crystal; system; method; remark; quadrupolar coupling C_Q(²H) [MHz]; asymmetry ηQ of the quadrupole coupling tensor
amorphous In-Ga-Zn oxide (In:Ga:Zn = 4:1:1); "H atom (neighbours In at 1.80 Å (which has 5 O), In at 2.29 Å (4 O); nearest O at 2.74 and 2.77 Å) at an O vacancy holding one H (charge -1; as H on metal; the missing O was bonded to 4 In; nearest metals In at 1.9 Å, In at 1.9 Å, In at 2.2 Å, In at 2.7 Å and In at 3.9 Å)"; DFT (r2SCAN); "such values missed their lab check, which had only other elements; a learned potential made the glass; it may ionize in a larger cell; metals trap two of the electrons, and in HSE06 such forms are almost never as stable as charge +1"; 0.048; 0.21
amorphous In-Zn-O with In:Zn = 2:1; "H atom (of a hydroxyl; nearest O at 0.997 and 1.69 Å; its O has In at 2.08 Å (which has 5 O), In at 2.10 Å (5 O)) at interstitial H (charge +1; as a hydroxyl; nearest metals Zn at 2.5 Å, In at 2.6 Å, In at 2.7 Å, In at 3.1 Å and Zn at 3.1 Å)"; HSE06 on r2SCAN geometries; "such values missed their lab check, which had only other elements; a learned potential made the glass; includes a lasting rearrangement of the glass"; 0.200; 0.11
amorphous multicomponent oxide with In, Ga and Zn cations in a mole ratio of 1:1:2; "H atom (neighbours Zn at 1.61 Å (which has 3 O); nearest O at 2.55 and 2.81 Å; H at 1.59 Å) at two interstitial H from a split H2 (charge 0; as one H on metal and a hydroxyl; the metals nearest to either H are Zn at 1.6 Å, Zn at 2.5 Å, In at 2.6 Å, In at 2.6 Å and In at 2.8 Å)"; DFT (r2SCAN); "such values missed their lab check, which had only other elements; a learned potential made the glass"; 0.051; 0.26
amorphous In-Ga-O with In:Ga = 3:1; "H atom (neighbours Ga at 1.56 Å (which has 3 O), In at 2.36 Å (5 O), In at 2.39 Å (5 O); nearest O at 2.52 and 2.57 Å) at an O vacancy holding two H (charge +2; as one H on metal and a hydroxyl; the missing O was bonded to 2 In and 2 Ga; nearest metals Ga at 1.8 Å, In at 2.4 Å, Ga at 2.4 Å, In at 2.4 Å and Ga at 3.4 Å)"; LAK on r2SCAN geometries; "such values missed their lab check, which had only other elements; a learned potential made the glass"; 0.082; 0.18
amorphous In-Ga-O with In:Ga = 1:5; "H atom (neighbours Ga at 1.54 Å (which has 4 O); nearest O at 2.47 and 2.50 Å) at interstitial H (charge -1; as H on metal; nearest metals Ga at 1.5 Å, Ga at 2.3 Å, Ga at 2.9 Å, Ga at 3.3 Å and In at 3.4 Å)"; DFT (r2SCAN); "such values missed their lab check, which had only other elements; a learned potential made the glass; usually not the lowest form at this charge"; 0.087; 0.12